Simulation summary

formula	space group	system	functional	remark	result
Au	Fm-3m, cubic	free-standing [100] NW (diameter 0.87 nm), 14 atoms per unit cell, T = 300 K, transport along the wire axis, projected onto atomic spheres	r2SCAN	partly reconstructed from the ideal cut	ballistic conductance projected onto the under-coordinated atoms, normalised to the total 84.0 %
vitreous ZrSiO4	-	reaction Si-O + H2O → Si-OH + H-O of one molecule with one Si-O bond, at one 1.64 Å bond picked as typical, with the attacked Si bonded to 4 O, and the leaving O to 1 Si and 2 Zr at angles of 113° and 132° to the bond, at the transition state	r2SCAN+rVV10	a learned potential made the glass; other bonds change too; the highest of 3 saddles; the H passes by way of another atom; a higher saddle may lie on the way	atoms-in-molecules (AIM) charge on the Si undergoing attack 3.22 e; Bader charge on the leaving O atom -1.48 e; q_Bader(O of the molecule) -1.31 e; Bader effective charge of the H atom that undergoes transfer 0.64 e
a 5-atom Au cluster on bare Ge(100), with buckled dimers (p(2×2))	-	lowest form found, unreacted with the surface	PBEsol	the same calculation in r2SCAN+rVV10 missed its lab check; may include a change of the surface itself; rests on an intact structure that is metastable against reacting with the surface	energy gain per atom on clustering of isolated adatoms (positive if clustering is favourable) 0.41 eV; energy required to detach a single atom from the cluster onto the bare surface as an isolated adatom 0.66 eV; formation energy per atom with respect to bulk metal 0.34 eV; binding energy per atom relative to free atoms (positive = bound) 3.39 eV; splitting energy into 3-atom + 2-atom adsorbed clusters 1.09 eV
gaseous WO(OH)⁻	-	triplet, anion of: hydroxooxotungsten	r2SCAN-D4//ωB97X-D3(BJ)	the singlet is spin-contaminated, so the true gap is probably about twice this; a ground state's spin is unsure	S–T gap E_singlet − E_triplet (without ZPVE) -0.05 eV
sinoite (Si2N2O)	-	N_{O} defect, lowest formation energy configuration for each q	r2SCAN	the supercell may bias an open shell's anisotropy; not checked against measurements	strain derivative of the defect formation energy, dE_f/dε, for biaxial tension in the (001) plane, q = +1, E_F at the VBM -17 meV/%; dE_f/dε (uniaxial stress ∥ [100], tensile ε > 0, q = +1, E_F = E_VBM) 10 meV/%
an extra W atom in amorphous Cu50Ta50	-	relaxed from the largest voids, mean over sites	r2SCAN	this method missed its lab check; a learned potential made the glass; single hops understate the barrier to diffusion	energy barrier of the most facile single hop 1.34 eV
silicon (111), monolayer hydrogen-terminated (one H per top Si atom), after 7.8 H per nm² are replaced by iodine	-	1.15 nm² supercell	HSE06//r2SCAN+rVV10	r2SCAN+rVV10 missed its lab check on level shifts	highest occupied energy level of the slab with respect to vacuum -5.00 eV; conduction band minimum of the slab relative to vacuum -3.85 eV
one W atom on free-standing pristine monolayer 1H-WSe2, at 2% biaxial tension	-	at the top of the penetration barrier	r2SCAN+rVV10	the top is a crossing of two electronic states	distance of the atom from the monolayer mid-plane 2.87 Å; Bader charge on the W atom 0.62 e; μ_W (Hirshfeld) 2.98 μB; total magnetization 4 μB; nearest-neighbour W–Se distance 2.40 Å; nearest-neighbour W-W distance 2.86 Å
am-SiO2 with a surface OH concentration of 4.1 per nm²	-	C atom (in C6H20AlN3; bonded to 3 H and N; C-N 1.45 Å; one of 2 alike) of reacted Al(NMe2)3 (turned into C6H20AlN3 (with H2 from the slab, on O)), coverage = 0.69/nm2	HSE06 ΔSCF on r2SCAN+rVV10 geometries	its lab check passed, but had no case like this; one small patch, and a learned potential made the glass; the surface is metastable, as it has a lower form; other products may be lower	binding energy E_b of the carbon 1s level with respect to the vacuum level of the surface without adsorbates (calibrated to one measured line) 291.11 eV
gaseous HfMeF	-	name: fluoro(methyl)hafnium	binary-encounter-Bethe (BEB) theory on Hartree-Fock orbitals with an ωB97M-V threshold	not checked against measurements; Hartree-Fock's electronic state may differ from DFT's; the spin-orbit correction may lower a closed shell slightly too much	peak electron-impact total ionization cross section (TICS) 8.99 Å²; peak position of the electron-impact ionization cross section 68 eV
gas-phase oxidative addition Ir(C2H4)Cp + SiH2Cl2 → Ir(SiH2Cl)(C2H4)CpCl	-	-	PW6B95-D3(BJ)//ωB97X-D3(BJ)	the same calculation in ωB97M-V missed its lab check on transition metals' reaction enthalpies	heat of reaction ΔH at 298 K -171.8 kJ/mol
amorphous In-Ga-Zn-O (In:Ga:Zn = 2:2:1)	-	In atom (bonded to 6 O at 2.11 to 2.28 Å), pristine, quenched model 3	r2SCAN	such values missed their lab check, which had only other elements; a learned potential made the glass	¹¹⁵In quadrupolar coupling constant C_Q 107 MHz; asymmetry η_Q of the quadrupole coupling tensor 0.18
amorphous In-Ga-Zn-O (In:Ga:Zn = 1:3:6)	-	O atom (bonded to 1 In, 1 Ga and 1 Zn; 2.53 Å from the defect) at interstitial H (charge -1; as H on metal; nearest metals Ga at 1.6 Å, In at 2.4 Å, Zn at 2.9 Å, Ga at 2.9 Å and Ga at 3.0 Å)	HSE06 on r2SCAN geometries	such values missed their lab check; a learned potential made the glass; usually not the lowest form at this charge; the sign means little, as η is near 1	¹⁷O quadrupole coupling C_Q (eQV_zz/h) 3.54 MHz
Al-substituted polar orthorhombic ZrO2 with Al on 6.25% of cation sites and 1.56% of the O sites vacant to compensate it	-	(001) film, in-plane biaxial strain -2%, a single quasi-random Zr30Al2O63 configuration	PBEsol	not checked against measurements	a lattice parameter 5.136 Å; b 4.933 Å; cell parameter c 5.122 Å
the second intermediate in the aqueous cleavage of the Si-N bond of Si(NH2)2F-NHSiH3 (a cluster model of silicon nitride) by water (helped by H2PO4⁻)	-	3 further explicit waters, etchant at 1 mol/L, associative path; at this point: adduct	B3LYP-D4/C-PCM	-	interatomic distance r(Si-N) for the bond to the departing group 1.717 Å; new-bond length d(Si–O) 1.850 Å; angle between the newly bound group and the leaving group at the reaction center 91 deg
one Ga atom on free-standing monolayer 1T-PtSe2 with one Se vacancy in the upper face	-	-	r2SCAN+rVV10	this method missed its lab check; may not be converged	binding energy at the most stable site, relative to the free atom (positive = bound) 3.83 eV; relative energy of the permeation transition state (reference: isolated atom) -1.98 eV; energy at the most stable site relative to bulk Ga -0.80 eV; ΔE_TS for passing through the sheet (ref. bulk Ga) 1.05 eV; energy relative to an adatom on the pristine sheet at its deepest site -2.07 eV; transition-state energy for passing through the sheet, relative to an adatom on the pristine sheet -0.22 eV
amorphous In-Ga-Zn-O (In:Ga:Zn = 3:2:1)	-	O atom (bonded to 1 In, 1 Ga and 1 Zn; 3.83 Å from the defect) at an O vacancy (charge +2; the missing O was bonded to 2 In and 1 Zn; nearest metals In at 2.3 Å, In at 2.6 Å, Zn at 2.8 Å, Ga at 2.9 Å and Ga at 3.4 Å)	r2SCAN	not checked against measurements; a learned potential made the glass; without the cell's charged background, about 0.2 eV higher per unit of positive charge; with the core hole its sign may differ	O 1s binding energy shift in the initial-state approximation, relative to the O mean in the pristine film -0.10 eV; O 1s binding energy shift in the initial-state approximation, relative to the same atom without the defect 0.30 eV
gaseous PH2(SH)	-	name: (sulfanyl)phosphine	ωB97M-V//ωB97X-D3(BJ)	-	energy of the relaxed cation relative to the cation at the neutral geometry -0.81 eV
Si2 W1	-	[1-10] step on the (110) surface, C11b structure, unreconstructed, one layer high, from the vicinal (2 2 -1) surface with terraces 15.6 Å wide, second lowest-energy edge termination in PBEsol at midway chemical potentials, whose least coordinated atom is Si with 5 neighbours, stoichiometric, for the Si atom with 5 neighbours within 3.13 Å	PBEsol	-	atomic shift from the bulk-truncated position perpendicular to the vicinal plane (positive toward the vacuum) 0.19 Å; average change from bulk in the lengths of bonds to neighboring atoms -0.1 %
α-Al2O3	R-3c, rhombohedral	Cl_{i} defect	DD-RSH-CAM	the guest may have taken a host atom's site; this charge state isn't settled	Cl–Al nearest-neighbour bond length for charge +1 2.14 Å; Cl–Al nearest-neighbour bond length for charge -1 2.18 Å
rutile-type TiO2	-	(101)-oriented film under 0% biaxial strain, space group P42/mnm	r2SCAN+rVV10	not checked against measurements	computed VBM–CBM gap 2.21 eV
Ba2 Mg17	R-3m, rhombohedral	geometry optimized at the r²SCAN level	HSE06 + Boltzmann transport with a constant mean free path	the same calculation in r2SCAN missed its lab check	apparent carrier conc. n_Hall at 295 K (from magnitude of avg. R_H) 1.25 ×10²² cm⁻³; μ_Hall/ℓ (T = 295 K, MFP ℓ in nm) 2.30 cm²/(V s)
Bi3 In5	I4/mcm, tetragonal	geometry optimized at the r²SCAN level	LAK + Boltzmann transport with a constant mean free path	the same calculation in r2SCAN missed its lab check; without dispersion, so weakly bound layers or chains may lie too far apart; may not be converged	apparent carrier conc. n_Hall at 295 K (from magnitude of avg. R_H) 1.88 ×10²² cm⁻³; μ_Hall/ℓ (T = 295 K, MFP ℓ in nm) 1.66 cm²/(V s)
V_O near the a-HfO2/a-InGaZn4O7 interface	-	d = 0.9 Å from interface 2 into a-InGaZn4O7, first shell 1 Hf / 1 In / 2 Zn	r2SCAN	one site in one model; shallow levels aren't counted; a nearby site is lower; a lower state of another sort isn't counted; a lower structure may be missing	thermodynamically stable charge state with E_F at the valence band maximum of amorphous InGaZn4O7 2 e; charge state of lowest formation energy at the conduction band minimum of amorphous InGaZn4O7 0.00 e
the reaction SiO* → O* + Si* on Ru(10-15)	-	-	rev-vdW-DF2	not checked against measurements	ΔE_r (each adsorbed species calculated separately) -0.22 eV
tetragonal P42/nmc ZrO2 with Ga and Ta substituting 12.5% and 12.5% of the cations, respectively	-	cell and ions relaxed to zero stress, single Zr24Ga4Ta4O64 SQS cell	HSE06	not checked against measurements; the tetragonal cell is distorted, and is tetragonal only on average	tr(ε_∞)/3 4.62
monoclinic ZrO2	P21/c	Ge on Zr's site, charge +1, spin 1/2, about C1 symmetry, nucleus: O with 3 Zr at 2.06 to 2.15 Å, 2.62 Å from the atom with the most spin	DD-PBE0 on HSE06 geometries	-	isotropic hyperfine parameter a for ¹⁷O -10.4 MHz; electron–nuclear dipolar coupling constant T for ¹⁷O (A∥ = A_iso + 2T) -13.2 MHz; ¹⁷O NQCC -0.78 MHz; integrated spin magnetization in the atom's Voronoi volume 0.077 electrons
(10-10) surface of wurtzite ZnO with 1.5 HCl per nm² adsorbed on the bare surface	-	1.34 nm² supercell	r2SCAN+rVV10	from a provisional projection	average Cl–Zn ICOHP of added Cl bonded to 1 Zn -2.50 eV; mean Cl-Zn bond order (ICOBI) for added Cl bonded to 1 Zn 0.37
Ga-Zn-O in the amorphous phase (Ga:Zn at. ratio 1:2)	-	Zn atom (bonded to 4 O at 1.93 to 2.01 Å), pristine, quenched model 1	r2SCAN with semicore states	such values missed their lab check; a learned potential made the glass	⁶⁷Zn C_Q 24.7 MHz
HF attack on SiH3-H with Si–H cleavage in water	-	extra explicit waters: 3, etchant: 1 M, mechanism: associative	ωB97M-V/C-PCM//B3LYP-D4	this method missed its lab check; the change with temperature is unreliable	per-bond log10 TST rate (rate in s⁻¹) for 1 M etchant at T = 80 °C -2.3
MeOH adsorbate on a clean GaN(10-10) surface	-	coverage 1.01 per nm², reacted: split into CH3O (on Ga) and H (on N), 1 O-H bond opened	r2SCAN+rVV10	not checked against measurements; other products may be lower	reactive adsorption energy E_ads vs. gas-phase adsorbate (more negative = stronger binding) -2.42 eV
a-InGaZnO4 at a low density of 4.75 g/cm³	-	In atom (neighbours O at 2.04, 2.06, 2.07 and 2.09 Å; nearest metal In at 3.04 Å; 2.32 Å from the defect) at an O vacancy (charge +1; the missing O was bonded to 2 In and 1 Ga; nearest metals Ga at 1.8 Å, In at 2.3 Å, In at 2.6 Å, Zn at 2.7 Å and Ga at 3.1 Å)	r2SCAN	a learned potential made the glass; this form is never the stable one in HSE06	N_s↑ − N_s↓ in the atom's PAW sphere 0.009 electrons; p component of the local spin magnetization in the PAW sphere 0.007 electrons; spin-up minus spin-down d occupation in the atom's PAW sphere 0.005 electrons